{"compound": "HfPt3Pd4 (010)", "space_group": "Immm, no. 71", "system": "8.0 Å film", "method": "DFT-PBEsol", "E_vac − E_F [eV]": 4.96}
{"compound": "HfTaNb2S8", "system": "2D slab", "method": "DFT-r2SCAN", "E_vac − E_F [eV]": 5.63}
{"compound": "NbMo (100)", "space_group": "P4/nmm, no. 129", "system": "9.0 Å film", "method": "r²SCAN+SOC", "E_vac − E_F [eV]": 4.43}
{"compound": "BaPdGe3 (100)", "space_group": "I4mm, no. 107", "system": "6.8 Å film", "method": "HSE12s", "E_vac − E_F [eV]": 3.65}
{"compound": "PdCuZnAl", "system": "thin (110)-oriented layer, about 11 Å thick, with In for the outermost Al", "method": "DFT-HSE06", "E_vac − E_F [eV]": 4.50}
{"compound": "ordered Zr0.25Ti0.75N (100)", "space_group": "I4/mmm, no. 139", "system": "8.6 Å film", "method": "r²SCAN+rVV10", "E_vac − E_F [eV]": 2.44}
{"compound": "Mo3Al2C (001)", "space_group": "P4132, no. 213", "system": "5.1 Å film", "method": "DFT-PBEsol", "E_vac − E_F [eV]": 4.29}
{"compound": "Cr2Mn", "space_group": "P-3m1", "system": "(10-10) surface, 10.2 Å film", "method": "DFT-HSE06", "E_vac − E_F [eV]": 4.18}
{"compound": "Cs2NbBr2I4 (110)", "space_group": "C2/m, no. 12", "system": "20.4 Å film", "method": "TASK", "E_vac − E_F [eV]": 3.59}
{"compound": "Sc2RuGeSi (010)", "space_group": "C2/m, no. 12", "system": "6.1 Å film", "method": "DFT-PBEsol", "E_vac − E_F [eV]": 4.05}
{"compound": "AuCu3 (110)", "space_group": "Pmmm, no. 47", "system": "6.4 Å film", "method": "DFT-HSE06", "E_vac − E_F [eV]": 4.88}
{"compound": "Au5Zn2Ga2 (110)", "space_group": "C2/m, no. 12", "system": "7.8 Å film", "method": "DFT-PBEsol", "E_vac − E_F [eV]": 4.79}
{"compound": "FGT", "space_group": "P63/mmc, no. 194", "system": "2D slab, 1 layer", "method": "HSE06+D3(BJ)", "E_vac − E_F [eV]": 4.72}
{"compound": "ordered PtS1.5Se0.5", "system": "bismuth replacing platinum (site 3 of 3) in a sheet, 1 in 12", "method": "DFT-HSE06", "E_vac − E_F [eV]": 5.40}
{"compound": "DyTiGe", "system": "thin (001)-oriented layer, about 8 Å thick", "method": "PBEsol+SOC", "E_vac − E_F [eV]": 2.81}
{"compound": "In2Au2Sn", "space_group": "P-3m1", "system": "(10-11) surface, 10.1 Å film", "method": "r²SCAN+SOC", "E_vac − E_F [eV]": 4.38}